First-principles data

| Compound | System | Method | Remark | Result |
|---|---|---|---|---|
| otherwise bare GaP(110) | reaction C2H5* → H* + C2H4(g) (β-hydride elimination; the group's β H atom goes to a surface P atom that is bonded to its site) at two bonded surface atoms (Ga-C2H5 and bare P), slab model with a 1.25 nm² lateral cell | transition-state theory on RPBE//r2SCAN+rVV10 | not checked against measurements | log10 of the rate constant of crossing the barrier in s⁻¹ (400 °C) 4.5; log10 of the rate constant of crossing the barrier in s⁻¹ (550 °C) 6.0; log10 of the rate constant of crossing the barrier in s⁻¹ (700 °C) 7.0 |
| amorphous In-Ga-Zn oxide (In:Ga:Zn = 1:2:1) | O atom (bonded to 1 Ga and 2 Zn; 2.95 Å from the defect) at interstitial H (charge -1; as a hydroxyl; nearest metals Zn at 2.3 Å, Zn at 2.4 Å, Zn at 2.6 Å, Ga at 2.8 Å and Ga at 3.5 Å) | DFT (r2SCAN) | such values missed their lab check; a learned potential made the glass; metals trap two of the electrons, and in HSE06 such forms are almost never as stable as charge +1; includes a lasting rearrangement of the glass; the sign means little, as η is near 1 | quadrupole coupling C_Q of ¹⁷O 3.72 MHz; field-gradient asymmetry η 0.91 |
| a single Cu adatom on Al(111) under 3% of biaxial compression | - | r2SCAN+rVV10 | - | distance to the nearest Al atom (at its lowest site) 2.38 Å; height above the clean surface's outermost atom (at its lowest site) 1.74 Å; Bader charge (at its lowest site) -1.18 e; magnitude of its Hirshfeld spin moment (at its lowest site) 0.00 μB; energy in the hcp hollow less that in the fcc hollow 0.000 eV |
| amorphous In-Ga-Zn oxide (In:Ga:Zn = 3:2:1) | O atom (bonded to 2 In and 1 Zn; to 2 In and 2 Zn without the defect; 2.84 Å from the defect) at interstitial H (charge +1; as a hydroxyl; nearest metals Ga at 2.4 Å, Zn at 2.4 Å, Zn at 2.6 Å, In at 2.6 Å and In at 2.7 Å) | HSE06 on r2SCAN geometries | such values missed their lab check; a learned potential made the glass | quadrupole coupling C_Q of ¹⁷O 5.12 MHz |